InGa2Al3N6 [P3m1], -2.4% biaxial strain in the (10-10) plane, other dimensions held by PBE+D3 -> theoretical E_gap 1.4 eV
MgCo6P4 [P-6m2], uniaxial strain ε = +1% along [0001] by DFT (r2SCAN) -> N(E) within ~0.4 eV of EF 0.547 states/eV per atom, E_strained − E_unstrained 0.825 meV/atom, uniaxial stress σ (positive in tension) 2.303 GPa
In3Al3N5P [P3m1], ε_biax = +2.4% in the (0001) plane by DFT (r2SCAN) -> N(E) within ~0.4 eV of EF 0.061 states/eV per atom, ⟨σ∥⟩ (tension positive) 5.382 GPa
Sc2SSeTe, two-dimensional (2D) nanosheet by hybrid DFT (HSE06) (remark: doubtful) -> IP 6.0 eV
LiScFe2O4 [P4/mmm] by WC -> N(E) within ~0.2 eV of EF 0.457 states/eV per atom, degree of spin polarisation around EF -58.78 %, highest spin moment of any atom 2.490 μ_B
Al3B5N8 [C2], ε_biax = +1.5% in the (100) plane by rev-vdW-DF2 -> maximum distance from B to its first-shell neighbors 1.593 Å, out-of-plane strain normal to (100) -1.628 %
C15 Laves phase BaPt2 by DFT (r2SCAN) -> mean atomic volume 22 Å³/atom
Sn3GeTe4 [R3m], under uniaxial strain of -3.6% in the [11-20] direction, other dimensions fixed by DFT (PBEsol) -> theoretical E_gap 0.0 eV
Cd4SSeTe2 [Pm] by Stillinger-Weber (force field) -> mean atomic volume 30 Å³/atom
PtNi3Al4 [R3] by PW91 -> mean atomic volume 13 Å³/atom
InAl3N4 [Pm], constrained to the GaAl3N4 lattice by DFT (PBE) -> theoretical direct gap Eg,dir 2.409 eV
VTaSe4 [P-6m2], spins ferromagnetic by vdW-DF-cx (remark: doubtful: it includes the strain energy of another functional's geometry) -> formation enthalpy -0.8 eV/atom
Pr5Co2In4 [Pbam] by DFT (PBE) -> formation enthalpy -0.4 eV/atom
alpha-Si3N4 [P31c], +2.4% biaxial strain in the (0001) plane by DFT (PBE) -> out-of-plane strain normal to (0001) -1.215 %
Pb2SSe [R-3m], [1-100], [0001] shear strain component = +1.5% by RPBE -> E_strained − E_unstrained 0.815 meV/atom, shear stress 0.587 GPa
GeSnO4 [Cmmm] by DFT (PBE) -> mean atomic volume 11 Å³/atom
ScCoTe [P-43m] by DFT (PBEsol) -> total-energy difference E − E(ordered F-43m) 533.0 meV/atom
Ga3AlN4 [Pm], ε_biax = -2% in the (001) plane by DFT (PBE) -> mean atomic volume 11 Å³/atom
MgZnO2 [P3m1], +2% biaxial strain in the (0001) plane, other dimensions held by DFT (PBE) (remark: without LO-TO splitting) -> highest optical phonon frequency at Γ 492 1/cm
Al2AsSb [P-4m2] by DFT (r2SCAN) -> conduction-band effective mass 0.18 m_e
InGa3N2Sb2 [Cm] by MACE-MPA-0 (machine-learned potential) -> formation enthalpy 0.0 eV/atom
Mg2SeTe [R3m] by DFT (r2SCAN) -> theoretical direct gap Eg,dir 2.366 eV
WAsO4 [I4_1/a] by PET-OMAD-S (machine-learned potential) -> mean atomic volume 11 Å³/atom
GaAlNSb [R3m] by PBE+D4 -> formation enthalpy -0.1 eV/atom